DFT results

TaN [P$\bar{6}$m2, no. 187], WC-type, equibiaxial tensile strain in the (10$\bar{1}$0) plane, relaxed along the plane normal | r2SCAN meta-GGA | distance between the Ta-N neighbours that the load stretches most (at 10% biaxial strain): 2.420 Å | distance between the Ta-N neighbours that the load stretches most (at 12% biaxial strain): 2.465 Å | distance between the Ta-N neighbours that the load stretches most (at 14% biaxial strain): 2.513 Å | distance between the Ta-N neighbours that the load stretches most (at 16% biaxial strain): 2.566 Å | distance between the Ta-N neighbours that the load stretches most (at 17% biaxial strain): 2.591 Å | distance between the Ta-N neighbours that the load stretches most (at 18% biaxial strain): 2.638 Å